According to DFT (PBEsol), CdZn4S4Se (space group R3m, rhombohedral) (applied [1-100]–[0001] shear of +6.75%) has an electron effective mass of 0.11 electron masses.

At the PW91 level, YGaAlN3 (space group Cm, monoclinic) (Cm ordered phase, 29% dissimilar pairs) (remark: doubtful: it includes the strain energy of another functional's geometry) shows a formation energy of -1.31 eV per atom.